First-principles data

Formula	Space group	System	Theory	Remark	Result
monoclinic HfO2	-	copper–carbon defect pair (Cu_i–C_O), charge 0, spin 1/2, on the O site with 4 Hf at a mean 2.20 Å, about C1 symmetry, nucleus: O with 1 Cu at 1.98 Å and 3 Hf at 2.11 to 2.20 Å, 3.04 Å from the atom with the most spin	DD-PBE0 on HSE06 geometries	-	isotropic ¹⁷O hyperfine constant A_iso -4.63 MHz; anisotropic ¹⁷O hyperfine coupling constant b (A∥ = a + 2b) -3.56 MHz; CQ(¹⁷O) -1.82 MHz; local spin population from Voronoi analysis 0.018 electrons
alpha-Al2O3	R-3c	technetium substitutional on aluminum, charge +1, spin 3/2, about C3 symmetry, nucleus: O with 3 Al at 1.86 to 2.01 Å and 1 Tc at 1.96 Å, 1.96 Å from the atom with the most spin, mean of 3 alike	hybrid DFT (HSE06)	-	isotropic ¹⁷O hyperfine constant A_iso -1.73 MHz; anisotropic ¹⁷O hyperfine coupling constant b (A∥ = a + 2b) 3.22 MHz; local spin population from Voronoi analysis 0.112 electrons; PAW-sphere s spin population of the atom 0.001 electrons; integrated p spin density inside the atomic PAW sphere 0.059 electrons
monoclinic ZrO2	-	hafnium–gallium defect pair (Hf_Zr–Ga_Zr), charge 0, spin 1/2, about C1 symmetry, nucleus: O with 1 Ga at 1.91 Å and 2 Zr at 2.03 to 2.15 Å, 2.74 Å from the atom with the most spin	r2SCAN on HSE06 geometries	a lower, rearranged state exists; in a test radical the isotropic part was over 25% off the all-electron value	isotropic ¹⁷O hyperfine constant A_iso -5.33 MHz; anisotropic ¹⁷O hyperfine coupling constant b (A∥ = a + 2b) -5.50 MHz
HfZrO4	Pc	La on Hf's site next to Si on Hf's site, polar orthorhombic phase, Hf and Zr in alternate (001) planes, charge 0, spin 1/2, about C1 symmetry, nucleus: O with 2 Hf at 2.07 to 2.12 Å and 1 Zr at 2.14 Å, 2.55 Å from the atom with the most spin	hybrid DFT (HSE06)	a lower, rearranged state exists	isotropic ¹⁷O hyperfine constant A_iso -9.65 MHz; anisotropic ¹⁷O hyperfine coupling constant b (A∥ = a + 2b) -8.79 MHz; CQ(¹⁷O) 1.59 MHz; asymmetry of the EFG tensor 0.47; local spin population from Voronoi analysis 0.049 electrons; PAW-sphere s spin population of the atom 0.002 electrons